Computed values

* AlN, Ni substituting for Al (Ni_Al), charge -1, spin 1, about Cs symmetry, nucleus: Ni with 4 N at 2.01 to 2.03 Å, part of the defect and with the most spin: HSE06 hybrid DFT (remark: transition-metal guests' couplings missed their lab check; the orbital term is left out, and may be large) b(⁶¹Ni) (A∥ = a_iso + 2b) 11.9 MHz